amorphous SiO2 slab terminated by 4.1 F per nm², aniline adsorbed, 1.45 nm² supercell
functional: ωB97M-V//r²SCAN+rVV10
remark: not checked against measurements; one patch of a glass that a learned potential made; the slab has a lower form
molecular adsorption energy (negative if bound): -0.77 eV